Simulation summary

DFT (PBEsol) run on LaTeCl (space group Pnma, No. 62), neutral missing La atom (VLa), periodic cell with 24 atoms finished: average outward displacement of the defect's nearest neighbors = 0.063 angstrom, largest host-atom relaxation distance = 0.271 angstrom
r2SCAN meta-GGA run on Hf5ZrTiN7 (space group Cm, No. 8), neutral missing N atom (VN) (site 5 of 7), periodic cell with 42 atoms finished: average outward displacement of the defect's nearest neighbors = 0.023 angstrom, largest host-atom relaxation distance = 0.035 angstrom
DFT (PBEsol) run on Sn2CGe (space group R3m), neutral Sn-on-Ge antisite, 28-atom cell finished: average outward displacement of the defect's nearest neighbors = 0.116 angstrom, largest host-atom relaxation distance = 0.146 angstrom
DFT-LDA run on GeC7 (space group P-43m, No. 215), neutral missing C atom (VC) (next to 4 C), periodic cell with 32 atoms finished: average outward displacement of the defect's nearest neighbors = 0.049 angstrom, largest host-atom relaxation distance = 0.291 angstrom
DFT (PBE) run on WMoN2 (space group P3m1), neutral W vacancy, under +1% of biaxial strain in the (0001) plane, 36-atom cell finished: average outward displacement of the defect's nearest neighbors = 0.081 angstrom, largest host-atom relaxation distance = 0.145 angstrom
DFT (PBE) run on InGaAlP3 (space group Cm, No. 8), neutral missing Ga atom (VGa), periodic cell with 36 atoms finished: average outward displacement of the defect's nearest neighbors = -0.074 angstrom, largest host-atom relaxation distance = 0.196 angstrom
DFT (PBEsol) run on IrAgCuAl9 (space group P4mm), neutral Al vacancy (next to 8 Al and 4 Ir), 24-atom cell finished: average outward displacement of the defect's nearest neighbors = -0.094 angstrom, largest host-atom relaxation distance = 0.155 angstrom
DFT (PBEsol) run on MgCuP (space group Pnma, No. 62), neutral Cu on the P site (CuP), periodic cell with 24 atoms finished: average outward displacement of the defect's nearest neighbors = -0.004 angstrom, largest host-atom relaxation distance = 0.163 angstrom
r2SCAN meta-GGA run on Pb2SnSe3 (space group P-3m1, No. 164), neutral missing Sn atom (VSn), periodic cell with 24 atoms finished: average outward displacement of the defect's nearest neighbors = 0.024 angstrom, largest host-atom relaxation distance = 0.106 angstrom
DFT (PBEsol) run on ordered GaAs0.6Sb0.4 (space group Cm, No. 8), neutral missing Sb atom (VSb) (site 2 of 2), periodic cell with 30 atoms finished: average outward displacement of the defect's nearest neighbors = -0.332 angstrom, largest host-atom relaxation distance = 0.642 angstrom
DFT (PBEsol) run on Tl2ZnGeSe4 (space group I-42m, No. 121), neutral missing Zn atom (VZn), periodic cell with 32 atoms finished: average outward displacement of the defect's nearest neighbors = 0.227 angstrom, largest host-atom relaxation distance = 0.431 angstrom
rev-vdW-DF2 run on GeSb2S4 (space group R3m), neutral S vacancy (site 2 of 4), 28-atom cell finished: average outward displacement of the defect's nearest neighbors = -0.095 angstrom, largest host-atom relaxation distance = 0.106 angstrom
DFT (PBEsol) run on LiHS (lithium bisulfide) (space group Pmc21, No. 26), neutral missing S atom (VS) (site 2 of 2), periodic cell with 24 atoms finished: average outward displacement of the defect's nearest neighbors = -1.580 angstrom, largest host-atom relaxation distance = 1.580 angstrom
DFT (PBE) run on ordered Cd0.5Zn0.5S0.5Se0.5 (space group Pmm2, No. 25), neutral missing Zn atom (VZn), periodic cell with 32 atoms finished: average outward displacement of the defect's nearest neighbors = -0.048 angstrom, largest host-atom relaxation distance = 0.168 angstrom
r2SCAN meta-GGA run on AlInO3 (space group R3c, No. 161), neutral Al on the In site (AlIn), periodic cell with 40 atoms finished: average outward displacement of the defect's nearest neighbors = -0.162 angstrom, largest host-atom relaxation distance = 0.231 angstrom
PBE+D3(BJ) run on NbMoSe4 (space group P-6m2, No. 187), neutral Nb on the Mo site (NbMo), periodic cell with 24 atoms finished: average outward displacement of the defect's nearest neighbors = 0.030 angstrom, largest host-atom relaxation distance = 0.030 angstrom
DFT (PBEsol) run on Ta2NbWAl12 (space group Pmmm, No. 47), neutral missing Al atom (VAl) (site 5 of 6), periodic cell with 32 atoms finished: average outward displacement of the defect's nearest neighbors = -0.037 angstrom, largest host-atom relaxation distance = 0.076 angstrom
rev-vdW-DF2 run on hexagonal GST147 (space group P-3m1, No. 164), neutral missing Te atom (VTe) (site 2 of 4), periodic cell with 36 atoms finished: average outward displacement of the defect's nearest neighbors = -0.190 angstrom, largest host-atom relaxation distance = 0.198 angstrom
DFT (PBEsol) run on In2Ga3As5 (space group Cm), neutral In-on-Ga antisite (site 3 of 3), 40-atom cell finished: average outward displacement of the defect's nearest neighbors = 0.122 angstrom, largest host-atom relaxation distance = 0.158 angstrom
DFT-LDA run on Hf2AuAl3 (space group R-3m, No. 166), neutral Hf on the Al site (HfAl), periodic cell with 24 atoms finished: average outward displacement of the defect's nearest neighbors = 0.061 angstrom, largest host-atom relaxation distance = 0.104 angstrom
DFT (PBEsol) run on TiSe (titanium(II) selenide) (space group Pnma, No. 62), neutral missing Se atom (VSe), periodic cell with 32 atoms finished: average outward displacement of the defect's nearest neighbors = -0.006 angstrom, largest host-atom relaxation distance = 0.066 angstrom
DFT (PBE) run on ordered Mg0.125Zn0.875O (space group P3m1, No. 156), neutral missing Zn atom (VZn) (site 6 of 7), periodic cell with 48 atoms finished: average outward displacement of the defect's nearest neighbors = 0.275 angstrom, largest host-atom relaxation distance = 0.354 angstrom
DFT (PBEsol) run on ordered Ga0.5Al0.5N (space group C222, No. 21), neutral missing Al atom (VAl), 32-atom supercell under -1.5% (110) biaxial strain ({100} of the parent cubic lattice) finished: average outward displacement of the defect's nearest neighbors = 0.198 angstrom, largest host-atom relaxation distance = 0.198 angstrom
DFT (PBEsol) run on Ga2AlSb3 (space group P3m1, No. 156), neutral Ga on the Sb site (GaSb) (site 1 of 6), periodic cell with 36 atoms finished: average outward displacement of the defect's nearest neighbors = -0.169 angstrom, largest host-atom relaxation distance = 0.174 angstrom
DFT-LDA run on cubic Laves phase Pt2Y, neutral missing Y atom (VY), periodic cell with 24 atoms finished: average outward displacement of the defect's nearest neighbors = -0.074 angstrom, largest host-atom relaxation distance = 0.478 angstrom
r2SCAN meta-GGA run on spinel cadmium selenochromite, neutral missing Cd atom (VCd), periodic cell with 28 atoms finished: average outward displacement of the defect's nearest neighbors = -0.072 angstrom, largest host-atom relaxation distance = 0.074 angstrom
DFT (PBEsol) run on ordered Na0.5Li0.5Ta0.5Nb0.5O3 (space group C2, No. 5), neutral missing O atom (VO) (site 2 of 3), periodic cell with 30 atoms finished: average outward displacement of the defect's nearest neighbors = 0.043 angstrom, largest host-atom relaxation distance = 0.198 angstrom
DFT (PBE) run on GaAlNAs (space group P3m1, No. 156), neutral missing Ga atom (VGa), periodic cell with 36 atoms finished: average outward displacement of the defect's nearest neighbors = 0.525 angstrom, largest host-atom relaxation distance = 0.528 angstrom
DFT (PBEsol) run on IrCoAl2 (space group P4/mmm, No. 123), neutral Ir on the Al site (IrAl), periodic cell with 32 atoms finished: average outward displacement of the defect's nearest neighbors = 0.014 angstrom, largest host-atom relaxation distance = 0.080 angstrom
DFT (PBEsol) run on ordered CuGa0.5Al0.5O2 (space group P-3m1, No. 164), neutral missing Cu atom (VCu), (0001)-oriented, in-plane biaxial strain of -1.2%, supercell size 32 atoms finished: average outward displacement of the defect's nearest neighbors = 0.039 angstrom, largest host-atom relaxation distance = 0.047 angstrom
r2SCAN meta-GGA run on Ni3Zn2O8 (space group P63mc, No. 186), neutral missing Zn atom (VZn) (6-fold site), periodic cell with 26 atoms finished: average outward displacement of the defect's nearest neighbors = 0.068 angstrom, largest host-atom relaxation distance = 0.079 angstrom
DFT (PBEsol) run on Ta6CN2 (space group P312), neutral C-on-N antisite (site 1 of 2), 27-atom cell finished: average outward displacement of the defect's nearest neighbors = 0.004 angstrom, largest host-atom relaxation distance = 0.015 angstrom